Calculated properties

Task: estimate the TASK result for La2Te2S [No. 166] (-3% (0001) biaxial strain).
Answer: harmonic average of the effective mass of holes over crystal directions 0.701 m0

Q: What does r²SCANh give for P8Se11S [No. 1]?
A: The theoretical lowest direct band-gap energy E_dir is 2.699 eV.

Q: What does hybrid DFT (HSE06) give for Ba2Y2O5 [No. 123]?
A: The theoretical band gap is 3.56 eV.

Q: What does DFT (r2SCAN) give for VCu3 [Pmmn]?
A: The theoretical band gap is 0.00 eV.

Task: estimate the GLLB-SC result for K4Na2SbBi [P-6m2] (-3.6% uniaxial strain along [1-100]).
Answer: theoretical lowest direct band-gap energy E_dir 1.377 eV

Task: estimate the rSCAN result for LaO2 [No. 225].
Answer: cell volume per atom 15.8 Å^3/atom

Task: estimate the TM result for BaCu [No. 62] (remark: doubtful: it includes the strain energy of another functional's geometry).
Answer: formation enthalpy 0.11 eV per atom

Task: estimate the PBEsol+DMFT result for Ba4NiAgO8 [No. 65].
Answer: maximum long-time d-shell magnetic moment in the paramagnetic phase 0.106 Bohr magnetons, largest instantaneous d-electron local moment 1.208 Bohr magnetons and quasiparticle mass enhancement 1/Z 1.126

Q: What does DFT (r2SCAN) give for WTi2IrO8 [No. 35] (+1.5% uniaxial deformation along [001])?
A: The N(E) within ~0.4 eV of EF is 0.257 states/eV per atom, the strain energy is 1.859 meV per atom and the stress along the uniaxial loading direction (positive for tension) is 3.719 GPa.

Q: What does DFT-PBEsol give for BaSnZrTiO6 [No. 99] (-2.25% (001) biaxial strain)?
A: The electron effective mass m* is 0.79 m0.

Task: estimate the PET-OMat-S (machine-learned potential) result for Mn2W7 [No. 164].
Answer: cell volume per atom 15.1 Å^3/atom

Task: estimate the DFT-PBEsol result for Mg3Lu4Al [No. 123].
Answer: elastic stiffness constant C33 61.49 GPa, elastic stiffness constant C44 60.74 GPa, polycrystalline Poisson's ratio ν (Hill average) 0.260, longitudinal sound velocity vl (polycrystalline) 3.624 km s⁻¹, S-wave velocity of the polycrystalline material 2.064 km s⁻¹ and θD from the mean sound velocity 237.5 K

Q: What does WC give for PbSn4HgSe6 [No. 10]?
A: The N(E) within ~0.4 eV of EF is 0.209 states/eV per atom.

Q: What does DFT (r2SCAN) give for Ir2Co [No. 12]?
A: The N(E) within ~0.4 eV of EF is 1.011 states/eV per atom, the DOS spin polarization near EF is -5.19 % and the highest spin moment of any atom is 2.033 Bohr magnetons.

Task: estimate the DFT-PBEsol result for ZnPd2In [No. 225].
Answer: cell volume per atom 15.5 Å^3/atom

Task: estimate the GW (G0W0@HSE06) result for La2SnBr2 [No. 164].
Answer: theoretical lowest direct band-gap energy E_dir 0.855 eV